DFT results

RPBE on rescaled r²SCAN geometries gives B bound to the N vacancy in TaN (space group No. 189) (B adjacent to 5 Ta) (remark: not checked against measurements) a ZPE-uncorrected E_bind(B_i–vacancy) with attraction taken as positive of 4.30 eV and a B–vacancy binding energy (relative to interstitial B, positive for attraction, with r2SCAN ZPE correction) of 4.30 eV.